r²SCAN predicts that PtBe₄Al in F-43m, #216 has an elastic shear modulus of 141 GPa and a Young's modulus of 330 GPa.
r²SCAN+rVV10 predicts that HgCd2SeS2 in Imm2 has an elastic shear modulus of 15 GPa and a Young's modulus of 41 GPa.
r²SCAN gives ZnNiPt2O6 in R3 an elastic shear modulus of 62 GPa and a Young's modulus of 169 GPa.
r²SCAN predicts that W₃B₂ in I4₁/amd, #141 has an elastic shear modulus of 196 GPa and a Young's modulus of 495 GPa.
r²SCAN gives Nb₄VS₈ in P6₃/mmc, #194 an elastic shear modulus of 65 GPa and a Young's modulus of 156 GPa.
r²SCAN gives Zr₄TiN₅ in I4/m, #87 an elastic shear modulus of 158 GPa and a Young's modulus of 395 GPa.
r²SCAN gives Ba5Sb2O2 in P4/mmm an elastic shear modulus of 17 GPa and a Young's modulus of 44 GPa.
r²SCAN gives Chinese purple (BaCuSi₂O₆) in I4₁/acd, #142 an elastic shear modulus of 35 GPa and a Young's modulus of 93 GPa.
r²SCAN+rVV10 gives GdRuO4 in C2/c an elastic shear modulus of 78 GPa and a Young's modulus of 203 GPa.
r²SCAN gives Tl₅CeS₄ in C2/m, #12 an elastic shear modulus of 11 GPa and a Young's modulus of 28 GPa.
r²SCAN predicts that Zr₆P₂N in C2/m, #12 has an elastic shear modulus of 80 GPa and a Young's modulus of 204 GPa.
r²SCAN predicts that NiSbO₄ in I4₁md, #109 has an elastic shear modulus of 94 GPa and a Young's modulus of 243 GPa.